Computed values

Formula	Space group	Functional	Remark	Alloy formation enthalpy from the P3m1 parent compounds AuGeBi and AuGeSb [meV/atom]
Au₂Ge₂BiSb	Pm	TPSS	doubtful: it includes the strain energy of another functional's geometry	4.712